r²SCAN gives a (100)-oriented Sc3Pt2Al surface in Immm (7.1 Å film) an electronic DOS in a window of about ±0.2 eV centered on the Fermi energy of 0.650 states/eV per atom. rMS-RPBEl gives a (100)-oriented Fe2PdNi surface in I4/mmm (5.4 Å film) an electronic DOS in a window of about ±0.2 eV centered on the Fermi energy of 0.925 states/eV per atom, a near-E_F spin polarization of -65.56 % and a maximum spin magnetic moment on a single atom of 3.166 μ_B. WC gives a (100)-oriented Au3Ag surface in I4/mmm (4.1 Å film) an electronic DOS in a window of about ±0.2 eV centered on the Fermi energy of 0.313 states/eV per atom. r²SCAN predicts that AgCu6 in R-3 has an electronic DOS in a window of about ±0.2 eV centered on the Fermi energy of 0.296 states/eV per atom. r2SCAN+SOC gives a (11-20)-oriented Ca2LaAg2Ge2 surface in R-3m (9.1 Å film) an electronic DOS in a window of about ±0.2 eV centered on the Fermi energy of 0.398 states/eV per atom. r2SCAN+SOC gives the (11-20) surface of CaMgAu2 in R-3m (7.0 Å film) an electronic DOS in a window of about ±0.2 eV centered on the Fermi energy of 0.395 states/eV per atom. r²SCAN gives a (010)-oriented NiSn2 surface in Pnma (6.0 Å film) (remark: doubtful) an electronic DOS in a window of about ±0.2 eV centered on the Fermi energy of 0.645 states/eV per atom. PBEsol gives a (100)-oriented WRu4Al3 surface in I4/mmm (6.4 Å film) an electronic DOS in a window of about ±0.2 eV centered on the Fermi energy of 0.859 states/eV per atom. vdW-DF-C09 gives a (001)-oriented CrRh2 surface in I4/mmm (11.0 Å film) an electronic DOS in a window of about ±0.2 eV centered on the Fermi energy of 1.192 states/eV per atom. HISS gives a (010)-oriented Ca6O5F surface in C2/m (10.1 Å film) an electronic DOS in a window of about ±0.2 eV centered on the Fermi energy of 0.162 states/eV per atom. PBEsol predicts that a (010)-oriented Ag5Cu4 surface in Fmmm (8.1 Å film) has an electronic DOS in a window of about ±0.2 eV centered on the Fermi energy of 0.340 states/eV per atom. PBEsol predicts that a (110)-oriented NiAg8 surface in I4/mmm (6.0 Å film) has an electronic DOS in a window of about ±0.2 eV centered on the Fermi energy of 0.398 states/eV per atom. r²SCAN gives PtNi2Si3 in R3m an electronic DOS in a window of about ±0.2 eV centered on the Fermi energy of 0.398 states/eV per atom. PBEsol predicts that a (110)-oriented CuSnSb2 surface in I-42d (10.9 Å film) has an electronic DOS in a window of about ±0.2 eV centered on the Fermi energy of 0.361 states/eV per atom. vdW-DF-cx predicts that the (11-20) surface of LaYAsSb in R3m (10.8 Å film) has an electronic DOS in a window of about ±0.2 eV centered on the Fermi energy of 0.355 states/eV per atom. HSE06 predicts that a slab cut parallel to the (010) plane of manganese tetraboride (about 11 Å thick) (remark: doubtful) has an electronic DOS in a window of about ±0.2 eV centered on the Fermi energy of 0.103 states/eV per atom. r²SCAN predicts that a slab cut parallel to the (001) plane of NiCu (about 12 Å thick) has an electronic DOS in a window of about ±0.2 eV centered on the Fermi energy of 0.986 states/eV per atom, a near-E_F spin polarization of -61.85 % and a maximum spin magnetic moment on a single atom of 0.573 μ_B. rev-vdW-DF2 predicts that a (100) film of InSnBi (about 9 Å thick, with Tl for the outermost In) has an electronic DOS in a window of about ±0.2 eV centered on the Fermi energy of 0.546 states/eV per atom. PBEsol predicts that MnAuZn2 in I-4m2 has an electronic DOS in a window of about ±0.2 eV centered on the Fermi energy of 0.348 states/eV per atom, a Fermi-surface average of v_F of 7.030 10⁵ m/s, a near-E_F spin polarization of -11.84 %, a shear modulus (VRH average) of 35.95 GPa, a VRH Young's modulus of 98.60 GPa and an elastic stiffness constant C11 of 171.4 GPa. LDA gives a (010)-oriented Sc2CoSi2 surface in C2/m (7.8 Å film) an electronic DOS in a window of about ±0.2 eV centered on the Fermi energy of 0.951 states/eV per atom. LDA predicts that the (001) surface of Pt2Ag in P21/m (8.3 Å film) has an electronic DOS in a window of about ±0.2 eV centered on the Fermi energy of 1.163 states/eV per atom. SCAN+rVV10 gives a (11-20)-oriented HfAuAl surface in P6_3/mmc (8.9 Å film) an electronic DOS in a window of about ±0.2 eV centered on the Fermi energy of 0.866 states/eV per atom. r²SCAN gives a (10-10)-oriented Pd3Ni3Ge2Si surface in P-62m (21.5 Å film) an electronic DOS in a window of about ±0.2 eV centered on the Fermi energy of 0.304 states/eV per atom. PBEsol predicts that the (11-20) surface of Ir3Co4 in R3m (6.6 Å film) has an electronic DOS in a window of about ±0.2 eV centered on the Fermi energy of 1.343 states/eV per atom, a near-E_F spin polarization of -22.17 % and a maximum spin magnetic moment on a single atom of 1.893 μ_B.